DFT results

InGaZnO4 [P2/m], Al on Ga's site next to Si on Ga's site, Ga and Zn ordered in rows, charge +1, C1 but nearly Cs symmetry, local vibrational mode: the highest of 6, mainly a stretch of O-Si; DFT-r2SCAN (remark: its lab check passed, but had no case like this); isotopic shift Δν in the harmonic approximation (³⁰Si relative to ²⁸Si at the Si atom of the defect): -12.2 cm-1; harmonic wavenumber shift Δν for ¹⁸O-for-¹⁶O substitution at one oxygen atom 1.63 Å from the defect's silicon: -24.8 cm-1
aqueous cleavage of the Si-O bond of Si(CH3)3-OSi(OH)3 (a cluster model of a silylated oxide or low-k film) by two HF, 3 additional explicit water molecules, 1 M preassociated etchant, direct pathway without adduct formation; LC-ωPBE-D3(BJ)/SMD//B3LYP-D4 (remark: this method missed its lab check); free energy of the pre-reaction complex with respect to the isolated reactants at 25 °C: 31.5 kJ/mol; free energy of activation for Si–F bond formation with Si–O bond cleavage and 5 hydrogen transfers at 25 °C, measured from the isolated reactants: 95.5 kJ/mol; ΔG(separated reactants → product complex) at 25 °C: 17.4 kJ/mol